DFT results

r2SCAN with semicore states gives an O atom (bonded to 4 Zn at 1.89 to 2.10 Å) in a-InGaZnO4 obtained at a quenching rate of 3 K ps⁻¹ (defect-free, quenched sample 5) (remark: such values missed their lab check; a learned potential made the glass) a quadrupole coupling C_Q of ¹⁷O of -1.67 MHz.
HSE06 on r2SCAN geometries predicts that an O atom (bonded to 1 Ga and 3 Zn; to 1 In, 1 Ga and 1 Zn without the defect; 2.18 Å from the defect) at an O vacancy (charge +2; the missing O was bonded to 2 Ga and 1 Zn; nearest metals Zn at 1.9 Å, Ga at 2.2 Å, Zn at 2.5 Å, Zn at 2.6 Å and Ga at 2.9 Å) in amorphous In-Ga-Zn oxide (In:Ga:Zn = 1:1:2) (remark: such values missed their lab check; a learned potential made the glass; includes a lasting rearrangement of the glass; the sign means little, as η is near 1) has a quadrupole coupling C_Q of ¹⁷O of 3.44 MHz.